HSE06 predicts that a Sr–C defect pair (Sr$_{Hf}$–C$_{O}$) in HZO (Pc) (polar orthorhombic phase, Hf and Zr in alternate (001) planes, charge +1, spin 1/2, on the O site with 2 Hf and 2 Zr at a mean 2.19 Å, about C1 symmetry, nucleus: Sr with 7 O at 2.26 to 3.08 Å, part of the defect, 3.13 Å from the atom with the most spin) (remark: this charge is never the stable one; the isotropic part lacks core polarization) has a smallest-magnitude principal value of the ⁸⁷Sr hyperfine tensor of 0.43 MHz, an intermediate-magnitude principal value of the ⁸⁷Sr hyperfine tensor of 0.61 MHz and a ⁸⁷Sr principal hyperfine coupling constant of largest magnitude of 0.68 MHz.
HSE06 predicts that a Zn-for-Ti substitution (Zn$_{Ti}$) in tetragonal strontium titanium oxide (I4/mcm) (charge -1, spin 1/2, about C1 symmetry, nucleus: Sr with 12 O at 2.51 to 2.97 Å, 2.51 Å from the atom with the most spin) (remark: this charge is never the stable one; some of the distortion may be the host's own; the isotropic part lacks core polarization) has a smallest-magnitude principal value of the ⁸⁷Sr hyperfine tensor of 4.13 MHz, an intermediate-magnitude principal value of the ⁸⁷Sr hyperfine tensor of 4.98 MHz and a ⁸⁷Sr principal hyperfine coupling constant of largest magnitude of 5.37 MHz.